According to r2SCAN, for the best-conducting or the mean polarisation, SnYI (P4/nmm) (remark: above a zero of ε1 at 1.33 eV that is too damped to count) has a lowest plasmon energy ħω_p (highest-conductivity or averaged polarization) of 15.57 eV.
At the r2SCAN level, Li2Cu4TiWTe8 (I-4m2) shows a cell volume per atom of 29 Å3/atom.